Simulation summary

| compound | symmetry | case | method | workfunction [eV] |
|---|---|---|---|---|
| LaCu2P2(100) | I4/mmm | 11.6-Å-thick slab | r2SCAN+SOC | 3.94 |
| Mg2Rh | P-62m | (10-10) surface, 12.9 Å film | DFT-r2SCAN | 3.69 |
| MnCo3Al4 | P4/mmm | (110) surface, 4.0 Å film | WC | 4.55 |
| Nb4VC5(110) | C2/m | 5.9-Å-thick slab | r2SCAN+SOC | 3.69 |
| Ti3Nb(010) | Amm2 | 6.3-Å-thick slab | vdW-DF-cx | 2.81 |
| Mg2AuAg | - | (110)-cut slab, roughly 9 angstroms thick | DFT-r2SCAN | 4.05 |
| TaPd(110) | P4/nmm | 9.3-Å-thick slab | DFT-HSE06 | 4.54 |
| TiTaMo2 | P4mm | (110) surface, 8.9 Å film | DFT-r2SCAN | 4.57 |
| Co2Pd3 | R-3m | (10-11) surface, 6.9 Å film | DFT-r2SCAN | 4.82 |
| Ba2NiO4 | I4/mmm | (001) surface, 6.4 Å film | DFT-HSE06 | 3.91 |
| Ti3B3N | Cmcm | (001) surface, 7.5 Å film | DFT-PBEsol | 3.93 |
| Bi2AsS(11-20) | R-3m | 6.0-Å-thick slab | HSE12s+SOC | 4.49 |
| Y2Zn2Al(100) | P4/mbm | 10.4-Å-thick slab | r2SCAN+rVV10 | 3.06 |
| NiCu2Zn3(10-10) | P-3m1 | 10.6-Å-thick slab | DFT-HSE06 | 4.30 |
| Nb2Ni(100) | I4/mcm | 6.2-Å-thick slab | HSEsol | 3.55 |
| TaRh2Zn | I4/mmm | (100) surface, 6.1 Å film | DFT-HSE06 | 4.50 |